First-principles data

gas-phase reaction ZnH(tBu) → ZnH2 + Me2C=CH2 by CCSD(T)//PBE0-D3(BJ) (remark: not checked against measurements) → ΔH(298 K) of reaction 81.8 kJ mol⁻¹
amorphous In-Ga oxide (In:Ga = 1:2), Ga atom (bonded to 5 O; 3.84 Å from the defect) at interstitial H (charge -1; as H on metal; nearest metals In at 1.9 Å, In at 1.9 Å, Ga at 2.7 Å, Ga at 2.8 Å and Ga at 3.3 Å) by HSE06 on r2SCAN geometries (remark: such values missed their lab check; a learned potential made the glass; usually not the lowest form at this charge) → C_Q (e²qQ/h) of ⁷¹Ga -12.6 MHz
regular Si-O bond near the interface of Si4O5N2 on Si(001), 0.7 Å into the Si from interface 1, total charge 0, reaction: Si-O + H2 → Si-H + H-O by HISS (remark: one path at one site in one model; not checked against measurements) → barrier for the forward reaction 1.25 eV, E$_{TS}$ − E$_{FS}$ 1.53 eV, reaction energy, ΔE -0.28 eV
crystalline InGaZnO$_{4}$ (R3m) containing 7.7×10²⁰ cm⁻³ of substitutional Lu on 6.25% of the Zn positions, crystalline, Ga and Zn in distinct layers, ordered neutral dopants, lattice constants fixed at pristine r2SCAN values, SOC neglected by r2SCAN meta-GGA (remark: not checked against measurements) → theoretical host bandgap before doping 1.746 eV
V_Ge near the interface of a pseudomorphic Si$_{0.75}$Ge$_{0.25}$ epilayer on Si(001), depth in Si$_{0.75}$Ge$_{0.25}$ = 7.6 Å relative to interface 1, first-shell neighbours 2×Ge, 2×Si by HSE06 hybrid DFT (remark: one site in one model; one charge is only metastable; this method missed its lab check) → energy of the +1/0 charge transition level above the valence-band maximum of silicon 0.15 eV, E$_{C}$ − E$_{t}$ (+1/0, Si) 0.97 eV
a-InGaZnO (In:Ga:Zn = 1:4:1), O atom (bonded to 1 In and 2 Ga; 2.94 Å from the defect) at an O vacancy (charge 0; the missing O was bonded to 1 In and 2 Ga; nearest metals Ga at 1.3 Å, Ga at 1.6 Å, In at 2.2 Å, In at 3.4 Å and Ga at 3.4 Å) by HSE06 on r2SCAN geometries (remark: such values missed their lab check; a learned potential made the glass) → ¹⁷O quadrupolar coupling constant C_Q 4.57 MHz
Si-I, Ir at a substitutional site (Ir$_{\mathrm{Si}}$), q = +1, no scattering by free electrons or holes by PBEsol (partly with r2SCAN force constants) + T-matrix and Boltzmann transport (remark: the same calculation in r2SCAN missed its lab check on dopants that give free carriers; rough, as it's largely extrapolated to long waves; from a small supercell, whose images affect the defect strongly) → lattice thermal conductivity κ$_{L}$ (300 K, 1e21 defects/cm³) 14.6 W/mK
atomic Ru adsorbed on Ru(0001) precovered with 9.8 CO per nm², 1.02 nm² of surface per periodic cell by r2SCAN+rVV10//rev-vdW-DF2 (remark: the same calculation in rev-vdW-DF2 missed its lab check on clean surfaces) → ΔE$_{form}$ vs. Ru(s) 1.28 eV, shift in adsorption energy vs. the clean surface (positive if weaker) -0.09 eV
clean W(110) surface, MoO2Cl2 adsorbed on a full inhibitor layer of aniline (bound by aniline → C6H6N* + ½ H2; 2.0 per nm²), less one molecule per cell,, 1.48 nm² surface unit cell, gas-phase pressure of 10 Pa by transition-state theory on optB88-vdW//r2SCAN+rVV10 (remark: not checked against measurements; with estimated vibrations) → log10 of the equilibrium fractional coverage by the intact molecule at 400 °C, ignoring reactions 0.0
clean Mo(110) surface, reaction Si(OH)(OtBu)3 → Si(OH)(OtBu)2* + OtBu* (Si(OH)(OtBu)3 = tris(tert-butoxy)(hydroxy)silane), cell footprint 1.12 nm² by r2SCAN+rVV10 (remark: crowded by its periodic images) → QTAIM charge of the reacting Si atom at the transition state 2.17 e, QTAIM charge of the reacting O atom at the transition state -1.25 e
bare MgO(100) surface, surface O atom (bonded to 5 Mg, and to In of the adsorbate; 0.2 Å above the adsorbate-free surface's top heavy atom) beside intact adsorbed InMe3, adsorbate coverage of 0.71 per nm² by r2SCAN+rVV10 → minimum bond distance r$_{min}$(O–Mg) 2.15 Å, max. O-Mg bond distance 2.28 Å, length of the O-In bond to the adsorbed species 2.30 Å
InGaZnO4 in P2/m, interstitial Ga, with its cations ordered, net spin 1 μB at charge +2 and 0 μB at charge +1, in a metastable form at charge +2 by r2SCAN meta-GGA (remark: one charge is never the lowest (negative U); the same atoms are lower as another defect; such values missed their lab check) → reorganization energy in charge state +2, from the optimized geometry of charge state +1 0.70 eV, Huang–Rhys factor for lattice relaxation after the charge-state change +1 → +2, evaluated in charge state +2 15, 1D effective phonon energy ħΩ, charge +2, +2/+1 CCD 39 meV, 1D effective phonon energy ħΩ, charge +1, +2/+1 CCD 35 meV, FWHM at 0 K of the luminescence from hole capture by a centre of charge +1 0.47 eV
amorphous gallium zinc oxide with an atomic Ga:Zn ratio of 1:2, Ga atom (with a share of the trapped electrons; neighbours O at 1.88, 1.89 and 1.96 Å; nearest metal Zn at 2.46 Å; 2.29 Å from the defect) at interstitial H (charge -1; as a hydroxyl; nearest metals Ga at 2.3 Å, Zn at 2.3 Å, Zn at 2.4 Å, Zn at 2.6 Å and Zn at 2.7 Å) by HSE06 on r2SCAN geometries (remark: such values missed their lab check; a learned potential made the glass; metals trap two of the electrons, and in HSE06 such forms are almost never as stable as charge +1; includes a lasting rearrangement of the glass) → C_Q (e²qQ/h) of ⁷¹Ga -21.9 MHz, asymmetry η$_{Q}$ of the quadrupole coupling tensor 0.81
gas-phase dissociation GaMe(nBu)⁺ → Ga(nBu) + CH3⁺ by ωB97M-V//ωB97X-D3(BJ) (remark: not checked against measurements) → 0 K dissociation energy 5.64 eV
SiHCl adsorbed on Co/Si-terminated CoSi2(110) by rev-vdW-DF2 (remark: this method missed its lab check) → E$_{f}$ [SiH$_{4}$(g)/HCl(g)/H$_{2}$(g) reference] -1.55 eV
gas-phase electron-impact dissociative ionization GeH$_{2}$(NH$_{2}$)$_{2}$ + e⁻ → H⁺ + GeH(NH$_{2}$)$_{2}$ + 2e⁻ by ωB97M-V//ωB97X-D3(BJ) (remark: not checked against measurements) → thermochemical threshold E$_{th}$(0 K) 16.87 eV
single Mo adatom on Cu(111) with 0.25 ML Ti substituted into the top layer by transition-state theory on RPBE with r2SCAN+rVV10's prefactor (remark: not checked against measurements; the added element's arrangement is assumed; the prefactor is assumed, and may be tenfold off) → exchange frequency per pathway with a surface atom at 25 °C 11 s⁻¹, exchange frequency per pathway with a surface atom at 100 °C 2500 s⁻¹, exchange frequency per pathway with a surface atom at 250 °C 1.2e+06 s⁻¹, exchange frequency per pathway with a surface atom at 400 °C 3.7e+07 s⁻¹
gas-phase reaction LaCp2Me → LaCp2 + Me by ωB97M-V//PBE0-D3(BJ) (remark: not checked against measurements) → bond dissociation enthalpy at 298 K 273.3 kJ mol⁻¹, ΔG (298 K, 1 bar) 237 kJ mol⁻¹, ΔG (500 K, 1 bar) 211 kJ mol⁻¹, ΔG (700 K, 1 bar) 186 kJ mol⁻¹
single Sr atom on unsupported single-vacancy (SV) graphene, one C removed and the 3 vacancy-edge atoms exchanged for N, at the saddle point for penetration through the sheet by r2SCAN+rVV10 → E$_{def}$ of the sheet 6.98 eV
H interstitial in amorphous In-Ga-Zn-O (In:Ga:Zn = 4:2:3), mean over 6 sites with 1 In + 1 Zn around the site, Fermi level at the conduction band minimum, against ½H2 by HSE06 hybrid DFT (remark: a learned potential made the glass; not checked against measurements) → formation energy E$_{f}$ of the -1 charge state (-1 state restricted to the hydride) 1.13 eV
amorphous indium gallium oxide with an atomic In:Ga ratio of 1:1, O atom (neighbours Ga at 1.95 Å (which has 3 O), In at 2.23 Å (6 O), In at 2.23 Å (6 O), In at 2.37 Å (6 O); 2.6 Å from the defect) at an O vacancy (charge 0; the missing O was bonded to 1 In and 2 Ga; nearest metals Ga at 1.7 Å, Ga at 1.7 Å, In at 2.5 Å, In at 2.9 Å and Ga at 3.2 Å) by r2SCAN ΔSCF (remark: not checked against measurements; a learned potential made the glass) → O 1s XPS binding energy shift vs. the mean over O atoms in the defect-free film -0.30 eV
gas-phase dissociative ionization e⁻ + Ru(chd) → Ru⁺ + chd + 2 e⁻, chd: 1,3-cyclohexadiene by r2SCAN-D4//ωB97X-D3(BJ) (remark: not checked against measurements; an atom's spin-orbit lowering may be too small) → thermochemical threshold E$_{th}$(0 K) 9.96 eV
TiAlN2 in I41/amd, neutral Al vacancy, reconstructed, with one Ti atom moved from its own site to a site of Al, removed Al referred to the pure element by r2SCAN meta-GGA (remark: not checked against measurements) → defect formation enthalpy ΔH$_{f}$ 0.9 eV
a regular O atom near the interface of amorphous HfO2 on amorphous In3GaZn2O8, 5.5 Å into the amorphous HfO2 from interface 1, total charge +1, reaction: O-H → H on another O, sought towards the channel's middle by r2SCAN meta-GGA (remark: one path at one site in one model; may include a change elsewhere in the stack; not checked against measurements) → barrier for the forward reaction 0.29 eV
methylated amorphous SiO2 (a model of SiOCH), with 2.8 Si-CH3 and 1.4 OH per nm², hexanethiol adsorbed, 1.45 nm² cell by transition-state theory on optB88-vdW//r2SCAN+rVV10 (remark: not checked against measurements; one patch of a glass that a learned potential made; the slab may have a lower form) → Arrhenius activation energy for molecular desorption (250 °C) 1.01 eV, log10(k$_{des}$/s⁻¹) for molecular desorption at 150 °C 5.7, log10(k$_{des}$/s⁻¹) for molecular desorption at 250 °C 8.0, log10(k$_{des}$/s⁻¹) for molecular desorption at 350 °C 9.5, log10(k$_{des}$/s⁻¹) for molecular desorption at 450 °C 10.6
beta-Si3N4 in P63/m, C on Si's site next to Mg on Si's site, charge -1, C1 symmetry, local vibrational mode: the 2nd highest of 3 found about its light atoms by r2SCAN meta-GGA (remark: further local modes may be missing) → Δω$_{harm}$ (¹²C→¹³C at defect C) -20.8 cm^-1, harmonic ¹⁴N → ¹⁵N isotope shift for an N atom 1.40 Å from the defect C atom -5.2 cm^-1
cleavage of adsorbed CH$_{2}$CHCHC into adsorbed CHCHCHC and one H adatom on the Si-terminated (021) face of TiSi$_{2}$ in the C49 structure (lattice constants ordered a < c < b) by optB88-vdW//rev-vdW-DF2 (remark: not checked against measurements) → energy change of the surface reaction, each species adsorbed on its own 0.12 eV
oxygen vacancy in amorphous In–Ga–Zn–O (In:Ga:Zn = 1:2:1), N = 171 atoms, sample 3, E$_{F}$ − E$_{CBM}$ = 0, with respect to ½O$_{2}$ by r2SCAN meta-GGA (remark: a learned potential made the glass; not checked against measurements; corrected for the glass's own relaxation) → combined formation (lowest) and long-range migration energy, E$_{f}$ + E$_{b}$, in the +2 charge state 3.76 eV
one Fe atom on free-standing monolayer 1T-ZrS2 with one S vacancy in the upper face by r2SCAN+rVV10 (remark: this method missed its lab check) → binding energy at the global-minimum site with respect to the free atom, positive if bound 4.09 eV, saddle-point energy for permeation relative to the free atom -2.09 eV, energy at the most stable site relative to bulk Fe 0.79 eV, energy of the penetration transition state referenced to bulk Fe 2.80 eV, energy of the lowest-energy site referenced to the adatom on the pristine sheet -0.12 eV, energy of the penetration transition state referenced to the adatom on the pristine sheet 1.88 eV
gaseous GaFBr2, name: dibromofluorogallium by binary-encounter-Bethe (BEB) theory on Hartree-Fock orbitals with an ωB97M-V threshold (remark: not checked against measurements) → k$_{iz}$ (Maxwellian, T$_{e}$ = 2 eV) 1.8e-16 m³/s, k$_{iz}$ (Maxwellian, T$_{e}$ = 3 eV) 1.8e-15 m³/s, k$_{iz}$ (Maxwellian, T$_{e}$ = 5 eV) 1.3e-14 m³/s, k$_{iz}$ (Maxwellian, T$_{e}$ = 10 eV) 7.2e-14 m³/s
the sublimation Mo2O2Cl8(s) → Mo2O2Cl8(g), molecular crystal, space group P-1, 1 formula unit per primitive cell by rev-vdW-DF2 (remark: this method missed its lab check on differences between like compounds) → zero-point energy change on sublimation -2.3 kJ mol⁻¹
IrO$_{3}$/Ir(211) by RPBE//rev-vdW-DF2 (remark: the same calculation in rev-vdW-DF2 missed its lab check) → energy of adsorption (negative = exothermic) -2.98 eV, formation energy with Ir(s), H$_{2}$O(g) and H$_{2}$(g) as reference states 3.00 eV